Computed values

gaseous TaO(OMe)3⁺, doublet, cation of: trimethoxooxotantalum | ωB97X-D3(BJ) | lowest single-ligand methoxide spin population (Hirshfeld analysis): 0.01 | highest sum of Hirshfeld atomic spin populations over one methoxido ligand: 0.06
gaseous SnMe2(OMe)2⁺, doublet, cation of: dimethoxodimethyltin | ωB97X-D3(BJ) | lowest single-ligand methoxide spin population (Hirshfeld analysis): 0.00 | highest sum of Hirshfeld atomic spin populations over one methoxido ligand: 0.97